ScMn₃Cs₂F₁₂ (R3̄m, no. 166) by r2SCAN+U → atomic volume 17.1 A^3/atom
Pd₂SrAs₂ (I4/mmm, no. 139) by DFT (r2SCAN) → atomic volume 20.0 A^3/atom
In₂Y₅Si₂ (Cmce, no. 64) by DFT (r2SCAN) → atomic volume 25.8 A^3/atom
V₂AlTe₄ (Fd3̄m, no. 227) by r2SCAN+rVV10 → atomic volume 27.0 A^3/atom